Calculated properties

Stillinger-Weber (force field) run on Hg2ZnSe2Te (I-4m2) finished: B_0 = 51 GPa
WC run on Ba3Zn3SbAs2H3 (R3, rhombohedral) finished: harmonic mean of the directional hole effective masses = 0.840 m₀
hybrid DFT (HSE06) run on MgZnRb2F6 (Fm-3m) finished: electron band mass = 0.50 m₀
hybrid DFT (HSE06) run on TaZr3Ga2 (Fmm2, orthorhombic) finished: computed band gap = 0.0 eV